Calculated properties

When güggenite (Cu$_{2}$MgO$_{3}$) is calculated with r2SCAN meta-GGA, the Cu–O nearest-neighbor distance is 1.91 Å and the Mg–O nearest-neighbor distance is 2.02 Å.
When CrSeTe in C2/m is calculated with r2SCAN+rVV10, the Cr–Se nearest-neighbor distance is 2.50 Å and the Cr–Te nearest-neighbor distance is 2.68 Å.